Computed values

Compound & Symmetry & Theory & Result \\
\hline
rhombohedral As$_2$S$_2$Se & R3m, rhombohedral & PBEsol+D3(BJ) & hole conductivity effective mass (directional harmonic mean) 0.125 m0 \\
tetragonal PdKCsH$_2$ & I4mm, tetragonal & r²SCAN & heat of formation -0.29 eV atom⁻¹ \\
monoclinic CSi$_7$ & Cm, monoclinic & r²SCAN & mean C-site bond distance (CN = 4) 2.020 Å \\
orthorhombic NiMo$_3$ & Cmmm, orthorhombic & r²SCAN & length of lattice vector a 3.228 Å; unit-cell parameter b 4.223 Å; c 8.421 Å; density 10.03 g/cm³; avg. NN distance r$_{NN}$ 2.567 Å \\